According to MACE-MPA-0 (machine-learned potential), K$_2$Pd$_3$Te$_4$ (potassium palladium telluride) (Fddd) has a Debye temperature Θ$_D$ from the average sound velocity of 95.71 K.
According to PET-OMat-S (machine-learned potential), Mo$_3$Ni$_2$ intermetallic (C2/m) has a Debye temperature Θ$_D$ from the average sound velocity of 418.6 K.
According to DFT (PBEsol), Ca$_4$AsSbO (I4mm) has a Debye temperature Θ$_D$ from the average sound velocity of 362.5 K.
At the SevenNet-l3i5 (machine-learned potential) level, Sc$_2$TaNbO$_8$ (scandium tantalum niobium oxide) (P2) shows a Debye temperature Θ$_D$ from the average sound velocity of 490.1 K.
At the DFT (PBE) level, Pb$_2$SeS (P4/mmm) shows a Debye temperature Θ$_D$ from the average sound velocity of 207.0 K.
According to r2SCAN meta-GGA, Cu$_2$BrCl (P$\bar{4}$m2) has a Debye temperature Θ$_D$ from the average sound velocity of 181.6 K.
At the r2SCAN+D4 level, MgCd$_2$Zn$_3$O$_6$ (magnesium cadmium zinc oxide) (P31m) shows a Debye temperature Θ$_D$ from the average sound velocity of 333.2 K.
At the DFT (PBEsol) level, MoCrC$_2$ (molybdenum chromium carbide) (P$\bar{3}$m1) shows a Debye temperature Θ$_D$ from the average sound velocity of 879.2 K.
According to MACE-MPA-0 (machine-learned potential), Al3InN2As2 (P3m1) has a Debye temperature Θ$_D$ from the average sound velocity of 332.1 K.
At the MACE-MPA-0 (machine-learned potential) level, Ta$_4$Nb$_2$C$_3$ (tantalum niobium carbide) (Cm) shows a Debye temperature Θ$_D$ from the average sound velocity of 405.5 K.
According to r2SCAN meta-GGA, SnSiGe2 (P-4m2) has a Debye temperature Θ$_D$ from the average sound velocity of 349.8 K.
According to DFT (PBEsol), In4GaPAs4 (Imm2) (remark: doubtful) has a Debye temperature Θ$_D$ from the average sound velocity of 259.6 K.
At the Stillinger-Weber (force field) level, CdHg3Te4 (P-43m) shows a Debye temperature Θ$_D$ from the average sound velocity of 149.3 K.
According to MACE-MPA-0 (machine-learned potential), InAl$_3$O$_6$ (indium aluminum oxide) (Cm) has a Debye temperature Θ$_D$ from the average sound velocity of 615.9 K.
At the PET-OMat-S (machine-learned potential) level, Ni$_3$Pt$_5$GeSi$_3$ (Pm) shows a Debye temperature Θ$_D$ from the average sound velocity of 220.6 K.
According to PET-MAD-S 1.6 (machine-learned potential), Ga$_4$AlP$_5$ (gallium aluminum phosphide) (Imm2) has a Debye temperature Θ$_D$ from the average sound velocity of 435.6 K.
At the MACE-MPA-0+D3(BJ) (machine-learned potential) level, LaLuY$_2$O$_6$ (lanthanum lutetium yttrium oxide) (Cm) shows a Debye temperature Θ$_D$ from the average sound velocity of 359.2 K.
At the DFT (PBEsol) level, In4AlSb5 (Cm) shows a Debye temperature Θ$_D$ from the average sound velocity of 207.0 K.
According to MACE-MPA-0 (machine-learned potential), BiLi4NbO12TaV (R3, #146) has a Debye temperature Θ$_D$ from the average sound velocity of 410.6 K.
According to DFT (PBE), SrGeMoO$_6$ (P312) has a Debye temperature Θ$_D$ from the average sound velocity of 399.3 K.
At the DFT (PBEsol) level, Si$_3$GeSn$_2$ (Imm2) shows a Debye temperature Θ$_D$ from the average sound velocity of 344.6 K.
According to SevenNet-l3i5 (machine-learned potential), Al$_3$GaTe$_3$Se (Immm) has a Debye temperature Θ$_D$ from the average sound velocity of 271.3 K.
According to GFN1-xTB (tight binding), SnPbSi$_3$Ge$_5$ (P1) has a Debye temperature Θ$_D$ from the average sound velocity of 281.8 K.
At the PET-OMAD-S+D3(BJ) (machine-learned potential) level, CdMg$_3$Se$_2$Te$_2$ (Cmm2) shows a Debye temperature Θ$_D$ from the average sound velocity of 174.9 K.